DFT results

Calculations on Pd4LaSb2 (201) (space group P42/mnm, tetragonal) with r²SCAN yield a workfunction of 4.12 eV.
Calculations on Mg3Se2S (space group P-3m1, trigonal) with G0W0 with spin-orbit coupling yield a calculated bandgap energy of 3.62 eV.
With r2SCAN+rVV10, we obtain for Ga4PtMg (space group Cmcm, orthorhombic) a ΔH_f of -0.37 eV atom⁻¹.
Calculations on GaLiTeS (space group I212121, orthorhombic) with AMSET without the carriers' screening of phonons (r2SCAN's bands fitted to HSE06's, with spin-orbit coupling) yield a polar optical phonon (POP) fraction of intrinsic electron scattering at 600 K of 95 %, a best-to-worst-axis S²σ ratio at 600 K from AMSET, at the electron concentration that maximizes the best-axis S²σ of 1.5, a peak n-type thermoelectric power factor S²σ at 600 K along the most favorable axis, from AMSET of 11.4 μW/(cm K²), an electrical conductivity at an electron concentration of 10¹⁹ cm⁻³ and 600 K (AMSET) of 38 S/cm and a μ_n from AMSET at 600 K and 10¹⁹ electrons/cm³ of 24 cm² V⁻¹ s⁻¹.
Calculations on A15 Nb3Te with r²SCAN yield a volume per atom of 18.3 Å^3/atom.
With r²SCAN, we obtain for In14Co7Zr9 (space group Fm-3m, cubic) a volume per atom of 19.5 Å^3/atom.
With AMSET without the carriers' screening of phonons (r2SCAN's bands fitted to HSE06's, with spin-orbit coupling), we obtain for Bi2Ca2Se5 (space group P-3m1, trigonal) a μ_e (AMSET, 900 K) of 6 cm² V⁻¹ s⁻¹, an AMSET power factor at 900 K and optimal electron doping of 4.6 μW/(cm K²), an n-type Seebeck coefficient S (10¹⁹ cm⁻³, 900 K, AMSET) of -405 μV K⁻¹, a zT_max (n-type, 900 K, assumed κ_lat) of 0.33, a second-best-axis μ_n at 900 K computed with AMSET of 9 cm² V⁻¹ s⁻¹ and an electron POP scattering rate at 900 K (undoped crystal) of 336.0 per ps.
Calculations on Ga7PdBa2 (110) (space group P4mm, tetragonal) with r²SCAN yield a surface energy γ of 0.82 J/m^2.
With r2SCAN+rVV10, we obtain for CuGeAsSe (space group Pca21, orthorhombic) a volume per atom of 21.5 Å^3/atom.
With HSE06 with spin-orbit coupling where it matters, at 300 K, we obtain for CsAs5S8 (space group Cm) a hole density-of-states effective mass (HSE06) of 1.94 m_0.
Calculations on Pr3KSe4 (space group P63/mmc, hexagonal) with r2SCAN+rVV10 yield a volume per atom of 28.9 Å^3/atom.
With HSE06, on the structure from r2SCAN, of the electrons alone, at long wavelengths, we obtain for Y3Gd5O12 (space group I212121, orthorhombic) a birefringence of 0.000 and a n of 1.904.
Calculations on Bi2SnSr2 (space group Immm, orthorhombic) with r2SCAN+rVV10 yield a modulus of rigidity (G) of 22 GPa and an E-modulus of 57 GPa.
Calculations on MgCa2Li4Si2N6 (space group C2/m, monoclinic) with r2SCANh, of the electrons alone, at long wavelengths yield a birefringence of 0.063 and a n of 2.069.
With r²SCAN, we obtain for Ca5Ge3 (space group I4/mcm, tetragonal) a magnetic moment of 0.00 μB per atom.
Calculations on InAl3As4 (space group P-43m) with Boltzmann equation in the hybrid HSE06 yield an off-diagonal fraction κ_OD/κ_L at 300 K from phonon Boltzmann transport at the HSE06 level of 0.62 %, a HSE06 Boltzmann-transport lattice thermal conductivity anisotropy (highest/lowest direction) at 300 K of 1.00, a smallest eigenvalue of κ_lat (HSE06, phonon BTE, T = 300 K) of 31.37 W/(m·K), a mean frequency-normalised phonon linewidth at 300 K from HSE06 Boltzmann transport of 0.35 % and a directionally averaged HSE06 κ_L at 300 K of 31.4 W/(m·K).
With r2SCAN, quasi-harmonic to first order, we obtain for ordered Hg0.5Zn0.5Se0.5S0.5 (space group R3m, rhombohedral) a r2SCAN-calculated average linear thermal expansivity at T = 300 K of 6.1 ppm/K, a mean linear CTE (300–1000 K, r2SCAN) of 6.6 ppm/K, an average Grüneisen parameter at 300 K (r2SCAN) of 0.69 and a r2SCAN thermal pressure coefficient at 300 K of 1.10 MPa/K.
Calculations on Ag2CdSiTe4 (space group I-4) with strained cells' levels (r2SCAN, without spin-orbit coupling) yield a deformation potential constant E_1 for electrons of 5.5 eV.
Calculations on PdOsSc2 (space group Fm-3m, cubic) with r2SCAN+rVV10 yield a bulk modulus of 156 GPa.
Calculations on Cd2HgSe2S (space group Cmc21, orthorhombic) with HSE06+D3 yield a ΔH_f of -0.55 eV atom⁻¹.
With r²SCAN, we obtain for Sn2TiO4 (space group P42/mbc, tetragonal) a highest principal lattice thermal conductivity (LTC) at 300 K from an r2SCAN phonon BTE calculation of 5.74 W/(m·K) and a r2SCAN gain in phonon thermal conductivity at 300 K with all elements monoisotopic of 1.08 %.
With r²SCAN, we obtain for TlYTe4 (space group P4/nbm) an aa component of the lattice thermal conductivity tensor at 300 K (BTE with r2SCAN force constants) of 0.78 W/(m·K), a phonon thermal conductivity along b at 300 K from r²SCAN Boltzmann transport calculations of 0.78 W/(m·K), a lattice thermal conductivity along [001] at 300 K obtained by solving the BTE with r2SCAN force constants of 0.25 W/(m·K), a mean free path above which phonons carry half of the heat at 300 K (Boltzmann transport, r²SCAN) of 7.2 nm, a mean κ_lat at 300 K with no phonon–isotope scattering (r2SCAN phonon BTE) of 0.61 W/(m·K) and a 4ph scattering rate Γ_4ph normalised by the total rate for heat-carrying modes at 300 K (BTE with r2SCAN force constants) of 16.8 %.
Calculations on ZnAuPt2 (space group P4/mmm, tetragonal) (start: PBEsol) with G0W0@PBEsol yield an electron lifetime at 2 eV (G0W0 on PBEsol) of 10.2 fs, a PBEsol+G₀W₀ inelastic mean free path (IMFP) of 2 eV electrons of 11.0 nm, an inelastic lifetime τ of 2 eV holes from PBEsol-based G0W0 of 3.7 fs, an inelastic mean free path λ_h for holes at 2 eV from one-shot GW with a PBEsol starting point of 1.3 nm and a PBEsol+G₀W₀ inelastic mean free path (IMFP) of 5 eV electrons of 3.2 nm.
With r²SCAN, we obtain for InTi2C MAX phase a ΔH_f of -0.80 eV atom⁻¹.
Calculations on Ta2ThO7 (space group C2/m, monoclinic) (element: O, hole: whole) with r2SCAN, with a whole hole yield a position of the first maximum in the first derivative of the full-core-hole O K-edge XAS spectrum of 531.6 eV, a position of the first O K-edge XANES peak (full core hole) of 532.3 eV, an absorption cross-section at the first O K-edge peak with a full core hole of 0.821 Mb and a position of the oxygen K-edge absorption maximum in the full core-hole (FCH) approximation of 536.8 eV.
Calculations on ordered Al2CSe0.5S0.5 (space group I-4, tetragonal) (temperature: 900) with Boltzmann equation in r2SCAN yield a directionally averaged lattice thermal conductivity κ_L at 900 K from the r2SCAN phonon BTE of 9.86 W/(m·K), a lowest directional κ_L at 900 K (r2SCAN, phonon BTE) of 9.65 W/(m·K), a max-to-min anisotropy ratio of the phonon thermal conductivity at 900 K from r²SCAN BTE calculations of 1.07, an average phonon linewidth-to-frequency ratio at 900 K from the Boltzmann transport equation with r2SCAN of 1.62 % and a relative coherence contribution to the lattice thermal conductivity at 900 K (BTE, r2SCAN) of 3.25 %.
Calculations on Fe7Ge3 (space group C2/m, monoclinic) with r²SCAN yield a theoretical density of 8.05 g cm⁻³, a ΔE vs. competing phases of 61 meV atom⁻¹, a cohesive energy per atom of 4.44 eV atom⁻¹ and a DOS(E_F) of 0.51 per eV per atom.
Calculations on ScNdTe3 (space group Pnma, orthorhombic) with r2SCAN+rVV10 yield a mean free path above which phonons carry half of the heat at 300 K (Boltzmann transport, r²SCAN) of 10.3 nm and a 4ph scattering rate Γ_4ph normalised by the total rate for heat-carrying modes at 300 K (BTE with r2SCAN force constants) of 8.2 %.
With r2SCAN+rVV10, we obtain for AlSr2NaP3 (space group C2/m, monoclinic) a modulus of rigidity (G) of 34 GPa and an E-modulus of 83 GPa.
With r²SCAN, we obtain for HfC2N4 (space group Pbcn, orthorhombic) a calculated derivative of the energy gap with respect to ln V of -3.56 eV, a dE_g/dP of 201.5 meV per GPa and a calculated dE_g^dir/d ln V of -3.56 eV.
With GGA-PBEsol, we obtain for La2Ru2Si2C (space group C2/m) a volume per atom of 18.4 Å^3/atom.
Calculations on CrCd3O6 (space group P-1, triclinic) with r2SCAN+rVV10 yield a modulus of rigidity (G) of 25 GPa and an E-modulus of 70 GPa.